We ran DFT (LDA) on titanium nickel silicide (Ti3NiSi4) in Pm (uniaxially strained by -1.5% along [001]) and found that its cell volume per atom is 13.4 Å^3/atom.
When a free-standing 2D crystal of GeSb2Se4 is calculated with PW91 (remark: doubtful), the ionization energy is 4.95 eV.
We ran SevenNet-0 (machine-learned potential) on copper indium aluminum oxide (Cu2InAlO4) in P-3m1 and found that its ΔE_f is -1.54 eV/atom.
We ran DFT (LDA) on WHfS3Te in P-6m2 and found that its DOS within ~0.4 eV of E_F is 0.315 states/eV per atom.
When AlB5P6 in P-6m2 is calculated with PBE+D4 (remark: doubtful: it includes the strain energy of another functional's geometry), the ΔE_f is 0.34 eV/atom.
We ran WC on ordered InAs0.5P0.5 in P-4m2 and found that its lowest Γ-point phonon frequency excluding acoustic modes (imaginary reported as negative) is 55.15 1/cm.
We ran PBE0@PBE on CuAu-ordered Ga2AsP in P-4m2 and found that its computed band gap is 2.26 eV. Experiment gives GaP0.5As0.5 (alloy, F-43m) a band gap of 2.05 eV.
We ran PW91 on Pd2Ni2GeSi3 in Pm and found that its cell volume per atom is 14.2 Å^3/atom.